Computed values

At the DFT-r2SCAN level, BaLaAl₂Ge₂ [No. 164] shows a density of states within about 0.4 eV of the Fermi level of 0.422 states/eV per atom.